First-principles data

When a complex of a substitutional Zn impurity at the Al site and a substitutional C impurity at the O site (ZnAl–CO) in α-Al$_2$O$_3$ (R-3c) (charge 0, spin 1/2, about C1 symmetry, nucleus: O with 3 Al at 1.82 to 2.03 Å and 1 Zn at 2.11 Å, 2.55 Å from the atom with the most spin) is calculated with HSE06 (remark: this charge is never the stable one), the isotropic ¹⁷O HFCC is -35.0 MHz, the A$_{dip}$(¹⁷O) (A∥ = A$_{iso}$ + 2A_dip) is -11.4 MHz, the ¹⁷O quadrupole coupling constant is 1.80 MHz, the η is 0.09, the atomic spin population (Voronoi partitioning) is 0.068 electrons and the atomic s spin population ρ$_s$ (PAW sphere) is 0.004 electrons.
When aqueous H$_2$O$_2$ oxidation of Si–H in Si(SiH$_3$)$_2$(OH)-H with HF present, a cluster model of Si (3 extra waters included explicitly, relative to the preassociated etchant at 1 M, multistep oxidation path) is calculated with ωB97M-V/SMD//B3LYP-D4 (remark: this method missed its lab check), the reactant complex (RC) electronic energy relative to infinitely separated reactants is -34.4 kJ mol⁻¹, the TS1 electronic energy relative to infinitely separated reactants (Si-O bond forming, H transferring) is 20.1 kJ mol⁻¹, the E$_{elec}$ rel. to isolated reactants (INT, adduct) is 17.6 kJ mol⁻¹, the electronic energy of the second transition state relative to the separated reactants (H-O forms, Si-H breaks, O-O breaks and 3 H transfers) is 71.0 kJ/mol and the electronic energy of the product complex relative to the isolated reactants is -483.0 kJ mol⁻¹.
We ran r2SCAN on a Zn atom (bonded to 4 O; 2.85 Å from the defect) at interstitial H (charge -1; as a hydroxyl; nearest metals Ga at 2.5 Å, Ga at 2.7 Å, In at 2.7 Å, In at 2.7 Å and Zn at 2.8 Å) in amorphous 1:4:1 indium-gallium-zinc oxide (remark: not checked against measurements; a learned potential made the glass; metals trap two of the electrons, and in HSE06 such forms are almost never as stable as charge +1; includes a lasting rearrangement of the glass; without the cell's charged background, about 0.2 eV higher per unit of positive charge; with the core hole its sign may differ) and found that its initial-state Zn 1s core-level shift (CLS) from the mean Zn binding energy in the defect-free film is 0.21 eV and its initial-state chemical shift of the Zn 1s XPS binding energy from the same atom's defect-free value is 0.09 eV.
When a surface Zn atom (bonded to 5 O; 1.2 Å below the adsorbate-free surface's top heavy atom; one of 2 alike) beside intact adsorbed iPrOH on hydroxylated wurtzite ZnO(0001), with 5.6 bridging OH per nm² (coverage 0.92 per nm²) is calculated with r²SCAN ΔSCF on r²SCAN+rVV10 geometries (remark: the slab has an unscreened polarization field; the slab's own field lowers the top's lines by roughly 0.2 eV against the substrate's; its calibration, in a metal, may not carry over; at best metastable, as a reacted form is lower; a bond of the surface opens), the Zn 2p3/2 BE (vs. E$_{vac}$ of the adsorbate-free surface, one-point calibration to experiment) is 1024.08 eV.
We ran ωB97M-V/SMD//B3LYP-D4 on the aqueous oxidation of the Ge-Si bond of Ge(SiH3)(OH)2-SiH3 (a cluster model of SiGe) by HO2⁻ (2 further explicit waters, etchant at 1 mol/L, multistep oxidation) (remark: this method missed its lab check; the change with temperature is unreliable; ωB97M-V's barriers for Ge and SiGe are far above those from measured etch rates) and found that its activation free energy at 80 °C (largest rise from the reactants or any earlier minimum, on or off the pathway) is 58.1 kJ mol⁻¹ and its log10 of the reaction rate per bond in 1/s from the Eyring equation at 80 °C with 1 M etchant is 4.3.
We ran RPBE//rev-vdW-DF2 on CH$_3$CH(CH$_3$)CH(CH$_3$)CH$_3$* → CH$_3$CH(CH$_3$)C(CH$_3$)CH$_3$* + H* on Al/Ru-terminated RuAl(110) (remark: the reactant is unbound in this method, so this means little) and found that its activation energy (E$_a$) relative to the adsorbed reactant state is 1.27 eV.
We ran rev-vdW-DF2 on the reaction Ir(C2H4)2(Cp)* + H* → Ir(C2H4)2* + CpH* on Si-terminated IrSi(011) (axes b < a < c) (remark: this method missed its lab check; the path may rise further; the barrier may be far too high, as the path may not begin at the reactant's lowest pose; only an estimate, as no saddle converged) and found that its reaction barrier referenced to the separately adsorbed reactants is 1.67 eV.
When the band of the symmetric C-H stretch of CH3 bonded to C (mixed with the antisymmetric C-H stretch of CH3 bonded to N; one mode per cell) at the reacting site after the step O-H* + (O)2Hf(NEtMe)2* → (O)3Hf(NEtMe)* + HNEtMe (earlier: Hf(NEtMe)4 binds at O-H and loses NEtMe as HNEtMe, then the grafted group loses NEtMe as HNEtMe to another O-H) on amorphous SiO$_2$ with 4.1 OH/nm² (cell area 1.5 nm²) is calculated with r²SCAN+rVV10 (remark: such values missed their lab check in r2SCAN+rVV10; one small patch, and a learned potential made the glass; the product may have lower forms), the harmonic frequency is 3023 cm-1, the band position with Morse anharmonic correction is 2894 cm-1 and the harmonic frequency with H replaced by D is 2173 cm-1.
When a substitutional Y impurity at the Zr site (YZr) in ordered Hf$_{0.5}$Zr$_{0.5}$O$_2$ (Pc) (total magnetic moment 2 μB for q = +1 and 1 μB for q = 0) is calculated with DD-r²SCAN (remark: the same atoms are lower as another defect; such values missed their lab check), the vertical emission energy for radiative capture of an electron by the defect in charge state +1 is 4.21 eV.
We ran binary-encounter-Bethe (BEB) theory on G0W0 levels//ωB97X-D3(BJ) on gaseous InH2(NH3) (name: amminedihydridoindium) (remark: not checked against measurements) and found that its ⟨σ$_{ion}$ v⟩ for Maxwellian electrons at kT_e = 2 eV is 1.1e-15 m³/s, its ⟨σ$_{ion}$ v⟩ for Maxwellian electrons at kT_e = 3 eV is 5.2e-15 m³/s, its ⟨σ$_{ion}$ v⟩ for Maxwellian electrons at kT_e = 5 eV is 2.2e-14 m³/s and its ⟨σ$_{ion}$ v⟩ for Maxwellian electrons at kT_e = 10 eV is 8.2e-14 m³/s.
We ran HSE06 on an O vacancy close to the o-HfO$_2$(100)/a-Al$_2$O$_3$ heterointerface (4.2 Å from interface 1 in a-Al$_2$O$_3$, coordinated by 3 Al) (remark: one site in one model; not converged with the cell's size; a lower structure may be missing; this method missed its lab check; includes rebonding) and found that its ΔQ (+2/0) is 12.6 amu^½ Å.
When a single Pt adatom on monolayer 1T-PtSe2 is calculated with transition-state theory on rev-vdW-DF2 with r²SCAN+rVV10's prefactor (remark: the same calculation in r2SCAN+rVV10 missed its lab check on barriers; only a scale, as the barrier is under 3 kT), the adatom hop rate per path along the easy diffusion direction at 100 °C is 8.9e+10 s⁻¹, the adatom hop rate per path along the easy diffusion direction at 250 °C is 1.9e+11 s⁻¹ and the adatom hop rate per path along the easy diffusion direction at 400 °C is 2.9e+11 s⁻¹.
We ran r²SCAN+rVV10 on rescaled r²SCAN geometries on carbon trapped by the silicon vacancy in WSi$_2$ (I4/mmm) (C adjacent to 1 Si and 4 W) (remark: not checked against measurements) and found that its binding energy E$_b$ between the vacancy and the C interstitial (zero-point vibrations omitted, positive if binding is favourable) is 3.04 eV and its trapping energy of interstitial carbon at the vacancy (positive if trapping is favourable, including r2SCAN zero-point energy) is 3.09 eV.
We ran transition-state theory on r²SCAN+rVV10 on the etch step *Ga + *NH + HCl(g) + H2O(g) → *Ga-Cl + *NH-H + H2O(g) (HCl splitting its H-Cl bond over Ga and NH, with H2O as the proton's relay) on GaN(10-10) surface passivated with one fluorine atom on every top-layer gallium and one hydrogen atom on every top-layer nitrogen (0.99 nm² surface cell) (remark: not checked against measurements; a barrierless path may exist; the products lie above the transition state) and found that its base-10 logarithm of the first-order rate constant in s⁻¹ for reaction of the adsorbed reactant at 25 °C is -17.8, its base-10 logarithm of the first-order rate constant in s⁻¹ for reaction of the adsorbed reactant at 250 °C is -5.9 and its base-10 logarithm of the first-order rate constant in s⁻¹ for reaction of the adsorbed reactant at 600 °C is 0.4.
When Mg on Hf's site next to Nb on Hf's site in monoclinic HfO2 (P21/c) (charge -2, spin 1/2, about C1 symmetry, nucleus: Hf with 7 O at 2.05 to 2.25 Å, 3.39 Å from the atom with the most spin) is calculated with DD-PBE0 on HSE06 geometries (remark: hardly checked against measurements for such a metal; the isotropic part lacks core polarization), the isotropic component of the ¹⁷⁷Hf hyperfine tensor is 5.21 MHz and the dipolar ¹⁷⁷Hf hyperfine coupling constant T (A∥ = a$_{iso}$ + 2T) is 0.54 MHz.
When an In atom (bonded to 6 O; 3.99 Å from the defect) at interstitial H (charge -1; as H on metal; nearest metals Ga at 1.7 Å, In at 1.9 Å, Ga at 2.9 Å, Ga at 3.0 Å and In at 3.5 Å) in amorphous In-Ga oxide (In:Ga = 1:1) is calculated with HSE06 on r²SCAN geometries (remark: such values missed their lab check, which had only other elements; a learned potential made the glass; usually not the lowest form at this charge), the ¹¹⁵In nuclear quadrupole coupling constant (C_Q) is -140 MHz.
We ran r²SCAN+rVV10 on polar o-Hf$_{0.5}$Zr$_{0.5}$O$_2$ with 6.25% of the cations replaced by K and 4.69% of the O sites left vacant as compensation (zero stress, one Hf$_{15}$Zr$_{15}$K$_2$O$_{61}$ special quasirandom structure (SQS)) (remark: a more distorted form of the stress-free polar phase is lower) and found that its mean BEC of K is 1.24 e, its mean BEC of Hf is 5.18 e, its mean BEC of Zr is 5.21 e and its mean BEC of O is -2.60 e.
We ran r²SCAN on r²SCAN+rVV10 geometries on free-standing SnO$_2$ in the rutile structure (P42/mnm, (110) slab, thickness = 6 cation layers) (2×1 cell with bare faces: 1 Ti substituted for Sn, 43 Å² cell, dopant layer = outermost cation layer) (remark: the same calculation in r2SCAN+rVV10 missed its lab check) and found that its Ti segregation energy relative to the film centre (negative if favourable) is -0.599 eV per Ti.
When gaseous Ti(CH3C(O)O)Br3 is calculated with ωB97X-D3(BJ), the dipole moment μ is 4.18 D.
When rock salt ZnO with Se on 4.17% of the anion sites (supercell of Zn$_{48}$O$_{46}$Se$_2$, σ$_{ij}$ = 0 for all components) is calculated with r²SCAN+rVV10, the mean Bader charge on Zn atoms is 1.31 e, the mean Bader charge on O atoms is -1.33 e and the mean Bader charge on Se atoms is -0.86 e.
When vanadium (V, which isn't a vacancy) on Cd's site in Mg3CdTe4 (P-43m) (an ordered alloy, with the pure elements as reservoirs) is calculated with HSE06 (remark: a hybrid suits this metal reservoir poorly; not checked against measurements), the defect formation energy E^f for a mid-gap Fermi level is 0.04 eV, the defect charge state q (E$_F$ at midgap) is 0.00 e, the E$_f$(q = +1, E$_F$ = E$_{VBM}$) is -0.88 eV and the E$_f$(q = 0, E$_F$ = E$_{VBM}$) is 0.04 eV.
We ran HSE06 on a single Ni adatom on a free-standing 2H-WS$_2$ monolayer biaxially strained by −2% (compressive) (remark: such sites, shapes and spins missed their lab check) and found that its perpendicular height of the Ni atom above the sheet's outermost atomic plane for q = 0 is 0.99 Å, its net Bader charge of Ni in the 0 charge state is 0.29 e, its M$_{tot}$ (spin only, q = -1) is 1 μ_B, its d$_{NN}$(Ni–S), q = -1 is 2.09 Å, its perpendicular height of the Ni atom above the sheet's outermost atomic plane for q = -1 is 1.02 Å and its net Bader charge of Ni in the -1 charge state is 0.20 e.
When interstitial Fe in AlSb (F-43m) (neutral, 2 unpaired electrons) is calculated with PBEsol, the shortest Fe–Al distance around Fe (×4) is 2.64 Å, the Fe–Al bond-stretching force constant (4 nearest Al neighbours) is 1.1 eV/Å², the shortest Fe–Sb distance around Fe (×6) is 3.08 Å and the Fe–Sb bond-stretching force constant (6 nearest Sb neighbours) is 0.3 eV/Å².
We ran r²SCAN+rVV10 on InMe3 adsorbed on AlN(0001), with three F for every four top Al atoms (intact molecule, surface coverage 1.00 nm^-2) (remark: partly dissociated, with a bond stretched by over 18%; the slab has an unscreened polarization field; at best metastable, as a reacted form is lower in r2SCAN+rVV10; a bond of the surface opens) and found that its energy cost of deforming the surface to its adsorbed geometry is 1.68 eV, its E$_{def}$(adsorbate) is 3.07 eV, its E$_{int}$ between the deformed adsorbate and surface is -7.37 eV and its change in nonlocal dispersion energy on adsorption is -0.43 eV.